Computed values

Crystal, Case, Theory, Remark, Result
"loss of one F atom from adsorbed MoF5 to the Mo(110) surface, leaving MoF4* and F*, at a CH3 precoverage of 7.1 per nm²", in-plane cell area 1.12 nm², r²SCAN+rVV10//rev-vdW-DF2, "the same calculation in rev-vdW-DF2 missed its lab check on clean surfaces' barriers; the layer rearranges into a higher form than its reference, and a lower one may exist; the barrier may be too high, as the path starts above the reactants' lowest state", "ETS − EIS, with the adsorbed reactant as initial state 0.57 eV"
reaction RhO(MeCp)* → RhO* + (MeCp)* on Rh(100), -, RPBE//rev-vdW-DF2, a bond is so stretched that an adsorbate may be little more than its pieces, "ETS − EIS, with the adsorbed reactant as initial state 0.69 eV"
CH3CHCHCH2(a) → CH2CHCHCH2(a) + H(a) on the Ir(100) facet, -, r²SCAN+rVV10//rev-vdW-DF2, the same calculation in rev-vdW-DF2 missed its lab check, "ETS − EIS, with the adsorbed reactant as initial state 0.32 eV"
reaction Hf(CH3O)(MeCp)2(CH3)* → Hf(cyclo[C(CH2)CHCHCHCH])(CH3O)(MeCp)(CH3)* + H* on Hf/N-terminated HfN(100), -, optB88-vdW//rev-vdW-DF2, the same calculation in rev-vdW-DF2 missed its lab check, "ETS − EIS, with the adsorbed reactant as initial state 1.13 eV; saddle-point energy with respect to the gaseous reactant -1.39 eV"
"PtCl2(CO)2* → PtCl(CO)2* + Cl* step on PtSi(011) with Si termination, axes b < a < c, and 17.7 Pt per nm² preadsorbed", in-plane cell area 1.58 nm², optB88-vdW//rev-vdW-DF2, the same calculation in rev-vdW-DF2 missed its lab check on clean surfaces' barriers; the surface itself rearranges; an adsorbed state may be short-lived, "ETS − EIS, with the adsorbed reactant as initial state 0.23 eV"
the reaction H2* → 2 H* on Ru(0001) precovered with 2.9 PF3 per nm², 1.02 nm² cell, optB88-vdW//rev-vdW-DF2, the same calculation in rev-vdW-DF2 missed its lab check on clean surfaces' barriers, "ETS − EIS, with the adsorbed reactant as initial state 0.06 eV; activation barrier for the back reaction starting from separately adsorbed products 0.65 eV; saddle-point energy with respect to the gaseous reactant -0.40 eV; coverage-induced shift of the transition-state energy from its clean-surface value, both relative to the gas phase -0.01 eV"
SiH2Cl2* → SiH2Cl* + Cl* on the Ni-terminated (100) surface of δ-Ni2Si (b < a < c setting) with 2.9 CH2CHCH2/nm² preadsorbed, in-plane cell area 1.05 nm², RPBE//rev-vdW-DF2, "the layer rearranges into a higher form than its reference, and a lower one may exist", "ETS − EIS, with the adsorbed reactant as initial state 1.12 eV; activation barrier for the back reaction starting from separately adsorbed products 1.14 eV; saddle-point energy with respect to the gaseous reactant 1.07 eV; coverage-induced shift of the transition-state energy from its clean-surface value, both relative to the gas phase 1.40 eV"
splitting of an adsorbed CCHCHC molecule into 2 CHC adspecies on Al/Ru-terminated RuAl(110), -, r²SCAN+rVV10//rev-vdW-DF2, the same calculation in rev-vdW-DF2 missed its lab check; the slab's lower magnetic state isn't used, "ETS − EIS, with the adsorbed reactant as initial state 1.11 eV"
the reaction AlF2* → AlF* + F* on Al-terminated Ni2Al3(10-11), -, r²SCAN+rVV10//rev-vdW-DF2, the same calculation in rev-vdW-DF2 missed its lab check, "ETS − EIS, with the adsorbed reactant as initial state 0.44 eV"
CH3N* → CH2N* + H* on Al/Cu-terminated η2-CuAl(001) (axes b < c < a), -, optB88-vdW//rev-vdW-DF2, the same calculation in rev-vdW-DF2 missed its lab check, "ETS − EIS, with the adsorbed reactant as initial state 0.36 eV"
CH3CH(CH3)NH2* → CH3CH(CH3)NH* + H* on Co/Si-terminated CoSi2(110), -, RPBE//rev-vdW-DF2, -, "ETS − EIS, with the adsorbed reactant as initial state 1.06 eV; saddle-point energy with respect to the gaseous reactant 0.50 eV"
SiIOCH3* scission to SiOCH3* + I* on Si-terminated ZrSi2 (021) (axis convention c < a < b), -, r²SCAN+rVV10//rev-vdW-DF2, the same calculation in rev-vdW-DF2 missed its lab check, "ETS − EIS, with the adsorbed reactant as initial state 0.27 eV"
cyclo[CH(SiH3)CHCHCHCH]* → (Cp)* + SiH3* on the Ni/Si-terminated NiSi(010) surface (axes b < a < c), -, RPBE//rev-vdW-DF2, -, "ETS − EIS, with the adsorbed reactant as initial state 1.27 eV; saddle-point energy with respect to the gaseous reactant 0.23 eV"
Si2Cl6* → SiCl2SiCl3* + Cl* on Co/Si-terminated CoSi(100) with 6.8 Cl/nm² preadsorbed, in-plane cell area 1.17 nm², r²SCAN+rVV10//rev-vdW-DF2, the same calculation in rev-vdW-DF2 missed its lab check on clean surfaces' barriers; the slab's lower magnetic state isn't used, "ETS − EIS, with the adsorbed reactant as initial state 2.43 eV; saddle-point energy with respect to the gaseous reactant 1.92 eV"
"loss of one F atom from adsorbed SiF2N(CH3)2 to the surface, forming SiFN(CH3)2* and F*, on Si-terminated Mo5Si3(110)", -, rev-vdW-DF2, this method missed its lab check, "ETS − EIS, with the adsorbed reactant as initial state 0.86 eV"
the reaction HCN* → CH* + N* on Si-terminated NbSi2(10-12) precovered with 3.9 Cl per nm², 1.53 nm² cell, r²SCAN+rVV10//rev-vdW-DF2, "the same calculation in rev-vdW-DF2 missed its lab check on clean surfaces' barriers; the barrier may be far too high, as the path may not begin at the reactant's lowest pose", "ETS − EIS, with the adsorbed reactant as initial state 1.24 eV; activation barrier for the back reaction starting from separately adsorbed products 2.51 eV; coverage-induced shift of the transition-state energy from its clean-surface value, both relative to the gas phase 0.26 eV"
the reaction cyclo[CH2CH2CH2CH2CHCH]* → cyclo[CH2CH2CH2CHCHCH]* + H* on Si-terminated hexagonal MoSi2(10-11), -, RPBE//rev-vdW-DF2, -, "ETS − EIS, with the adsorbed reactant as initial state 1.80 eV; saddle-point energy with respect to the gaseous reactant 1.29 eV"
elementary step SiCl4* → SiCl3* + Cl* on the Si termination of Mo3Si(110) at 8.9 nm⁻² C precoverage, in-plane cell area 1.35 nm², RPBE//rev-vdW-DF2, "the surface itself rearranges; may include a further rebuilding of the surface; a lower path may have been missed; the reactant is unbound in this method, so this means little", "ETS − EIS, with the adsorbed reactant as initial state 0.85 eV"
reaction Ti(CH3)2Cp2* → Ti(CH2)(CH3)Cp2* + H* on Si-terminated C54-TiSi2(111) precovered with 8.8 Cl per nm², in-plane cell area 1.82 nm², RPBE//rev-vdW-DF2, "the surface itself rearranges; the layer rearranges into a lower form than its reference; the barrier may be far too high, as the path may not begin at the reactant's lowest pose; counts from the reactant's rearranged layer; the top may be too high, as its layer is in a higher form than the reactant's; may include a further rebuilding of the surface; only an estimate, as no saddle converged; the reactant is unbound in this method, so this means little", "ETS − EIS, with the adsorbed reactant as initial state 3.21 eV"
reaction AlH(N(CH3)2)2* → AlH(N(CH3)2)* + N(CH3)2* on Al-terminated NiAl(100), -, optB88-vdW//rev-vdW-DF2, the same calculation in rev-vdW-DF2 missed its lab check, "ETS − EIS, with the adsorbed reactant as initial state 0.86 eV; saddle-point energy with respect to the gaseous reactant -2.67 eV"
the reaction AlH2I* → AlHI* + H* on Al/Cu-terminated θ-CuAl2(101), -, r²SCAN+rVV10//rev-vdW-DF2, the same calculation in rev-vdW-DF2 missed its lab check, "ETS − EIS, with the adsorbed reactant as initial state 0.10 eV; saddle-point energy with respect to the gaseous reactant -1.72 eV"
the reaction AlH3(N(CH3)3)* → AlH3* + N(CH3)3* on Al-terminated Al3Ta(110) precovered with 7.2 Br per nm², 1.4 nm² cell, RPBE//rev-vdW-DF2, "the surface itself rearranges; the layer has a lower arrangement that the search missed; may include a further rebuilding of the surface; the saddle is mainly another motion than the bond's breaking; the reactant is unbound in this method, so this means little", "ETS − EIS, with the adsorbed reactant as initial state 0.58 eV"
reaction Sc(N(CH3)2)3* → Sc(N(CH3)2)2* + N(CH3)2* on Al/Sc-terminated Al3Sc(111) precovered with 6.9 CH3 per nm², in-plane cell area 2.03 nm², RPBE//rev-vdW-DF2, "getting through the layer probably has a higher barrier; the reactant is unbound in this method, so this means little", "ETS − EIS, with the adsorbed reactant as initial state 2.30 eV"
dissociation step AlH3(N(CH3)3)(ad) → AlH3(ad) + N(CH3)3(ad) on the Pt(111) slab, -, optB88-vdW//rev-vdW-DF2, "the same calculation in rev-vdW-DF2 missed its lab check; the path may rise further; it probably has a faster way to split; only an estimate, as no saddle converged; further bonds break past the saddle", "ETS − EIS, with the adsorbed reactant as initial state 0.31 eV; saddle-point energy with respect to the gaseous reactant -0.27 eV"
the reaction Hf(CH3)2Cp2* → Hf(CH3)Cp2* + CH3* on Si-terminated HfSi(210) (axes b < c < a), -, optB88-vdW//rev-vdW-DF2, "the same calculation in rev-vdW-DF2 missed its lab check; the barrier may be too low, as DFT didn't follow the whole path", "ETS − EIS, with the adsorbed reactant as initial state 0.75 eV; saddle-point energy with respect to the gaseous reactant -0.62 eV"